Calculated properties

With r²SCAN, we obtain for the tin silicide Sn3Si5 (Cm) a formation energy per atom of 0.13 eV per atom.
With r²SCAN, we obtain for SnGeSi2O8 (P2/m) a harmonic mean of the directional hole effective masses of 1.336 m₀.
With r²SCAN, we obtain for the potassium strontium bismuth iodide KSrBiI6 (P312) (on the lattice of KCaBiI6) (remark: without LO-TO splitting) a highest optical phonon frequency at Γ of 142 cm-1.
Calculations on the niobium vanadium boride NbVB2 (Pmc21) with HSE06 yield a formation energy per atom of -0.91 eV per atom.
Calculations on CdMgSn (P4/nmm) with rVV10 yield a formation energy per atom of -0.06 eV per atom.
With r²SCANh, we obtain for Ga2Se2Te (I41md) (-3% biaxial strain in the (110) plane) a calculated min. direct gap of 2.567 eV, an energy relative to the unstrained structure of 8.310 meV atom⁻¹ and a half-trace of the in-plane stress tensor (compression negative) of -1.609 GPa.
With PBEsol, we obtain for Mn3FeRh2 intermetallic (P4/mmm) a speed of sound (shear waves, polycrystal) of 3.296 km s⁻¹ and a Debye temperature from elastic constants of 472.8 K.
With r²SCAN, we obtain for La2AsTe (P4/mmm) (remark: without LO-TO splitting) a highest optical phonon frequency at Γ of 172 cm-1.
Calculations on Cd2Pb2SSe2Te (Amm2) with HSE12s yield a calculated min. direct gap of 1.602 eV.
Calculations on thortveitite-type In2Si2O7 (-1.6% uniaxial strain along [010]) with r²SCAN yield a lowest zone-centre optic mode frequency (negative when imaginary) of 110.4 cm-1, a mean high-frequency relative permittivity of 3.223 and a directionally averaged long-wavelength refractive index of 1.795.
Calculations on HfTi3Mo2Pt2 (I4mm) (+1.2% biaxial strain in the (110) plane) with r²SCAN yield a cell parameter a of 4.548 Å, a lattice constant c of 12.71 Å, a ρ of 11.43 g/cm³, an average distance from each atom to its closest neighbor of 2.743 Å, a minimum distance from Ti to its nearest neighbors of 2.704 Å and a maximum first-shell Ti–neighbour separation r_max of 3.309 Å.
Calculations on SrLaAuSTe2 (Cmcm) with r²SCAN yield a harmonic mean of the directional hole effective masses of 0.405 m₀.
With HSE06, we obtain for In3BP4 (Pmm2) (on the lattice of Ga3BP4) a calculated E_g of 0.65 eV.
Calculations on Mg2Cd2HgTe5 (Imm2) (-1.6% biaxial strain in the (100) plane) with PBEsol yield an energy relative to the unstrained structure of 3.271 meV atom⁻¹ and a half-trace of the in-plane stress tensor (compression negative) of -0.962 GPa.
With GAM, we obtain for the sodium bismuth telluride NaBiTe2 (R-3m) a lowest zone-centre optic mode frequency (negative when imaginary) of 29.33 cm-1.
Calculations on MgHfN2 (R-3m) with PBEsol on HSE06 bands + spin-orbit coupling yield an electron mobility averaged over all directions at 300 K of 282.5 cm2/V·s, an in-plane (basal) electron mobility at 300 K of 288.8 cm2/V·s, a 300 K electron mobility along the crystallographic c-axis of 269.9 cm2/V·s, a p-type carrier mobility at 300 K (orientational average) of 100.3 cm2/V·s, a hole mobility within the (001) plane at 300 K of 124.3 cm2/V·s and a hole mobility along the c axis at 300 K of 52.16 cm2/V·s.